[rev-vdW-DF2//r²SCAN+rVV10] amorphous HfO2 with 6.7×10¹⁴ OH/cm², reaction [CH3O3S]* + HfCl4 → Cl* + [CH3O3S]HfCl3* at a full inhibitor layer of methanesulfonic acid (bound by MeSO3H + OH* → CH3SO3* + H2O; 4.2 per nm²), less one molecule per cell,, in-plane cell area 1.19 nm² (remark: not checked against measurements; one patch of a glass that a learned potential made; other bonds change too; the reference layer relaxed to a lower form): saddle-point energy relative to the isolated reactants = -0.20 eV, activation barrier relative to the adsorbed state = 0.75 eV, ΔEr for forming the adsorbed products from the non-interacting reactants = -0.57 eV
[optB88-vdW//rev-vdW-DF2] atomic C adsorbed on Ni-terminated δ-Ni2Si(100) (axes b < a < c), slab cell with a surface area of 1.05 nm² (remark: not checked against measurements; the surface itself rearranges; may be far too high, as forms that rebuild the surface were set aside): adlayer formation energy per adsorbate at 7.6/nm², with gaseous CH4 and H2 as reference states = 2.79 eV
[harmonic transition-state theory on RPBE//rev-vdW-DF2] N,N'-dimethylacetamidinate transfer from adsorbed Al(N(CH3)2)(Me-amd) to the Al/Rh-terminated RhAl(110) surface leaving adsorbed Al(N(CH3)2), Me-amd: N,N'-dimethylacetamidinate: log10(kf/s⁻¹) at 200 °C = -1.2, log10(kf/s⁻¹) at 300 °C = 1.2, log10(kf/s⁻¹) at 400 °C = 2.8, lg(k_rev/s⁻¹) at 300 °C, site-normalised, unit coverages = 5.5
[ωB97M(2)//PBE0-D3(BJ)] the gas-phase reaction SbH2(iBu) → SbH3 + Me2C=CH2 (remark: not checked against measurements): ΔH_298K for the reaction = 84.0 kJ mol⁻¹
[r²SCAN ΔSCF on r²SCAN+rVV10 geometries] p(2×1)-O/Mo(110) (0.5 ML, threefold hollow), C atom (in C2H5S; bonded to 2 H, C and S) of reacted EtSH (split into C2H5S (on Mo) and H (on Mo)), θ = 0.89 nm⁻² (remark: its lab check passed, but had no case like this; other products may be lower): EB(C 1s) (EF = 0, calibrated to one experimental line) = 284.63 eV
[r²SCAN+rVV10] amorphous SiO2 with 4.1×10¹⁴ OH/cm², H2 adsorbed on a full inhibitor layer of bis(dimethylamino)dimethylsilane (bound by SiMe2(NMe2)2 + H* → SiC4H12N* + C2H7N; 2.1 per nm²), in-plane cell area 1.45 nm² (remark: one patch of a glass that a learned potential made; the slab has a lower form): shortest distance from the molecule's H to the surface's O = 2.65 angstrom, Bader net charge of the adsorbate = 0.00 e
[TASK on r²SCAN+rVV10 geometries] S-site-doped 2H-WS2 (P63/mmc) with an atomic ratio P/(S + P) of 1.56% (5.7×10²⁰ cm⁻³), bulk layered material, ordered neutral dopants, lattice constants fixed at pristine r2SCAN+rVV10 values, SOC neglected (remark: not checked against measurements): height of the valence-band maximum (VBM) above the Fermi energy = 0.331 eV, EC − EF = 1.641 eV
[scalar-relativistic PBE0] an isolated pair of neutral He and Ar atoms, lowest electronic state found, relative to the separate atoms (remark: the same calculation in r2SCAN missed its lab check on noble gases' repulsion below 80 eV): V(r = 0.25 Å) = 622.6 eV, V(r = 0.3 Å) = 439.8 eV, V(r = 0.35 Å) = 317.2 eV, V(r = 0.4 Å) = 231.9 eV, V(r = 0.45 Å) = 171.8 eV, V(r = 0.5 Å) = 129.2 eV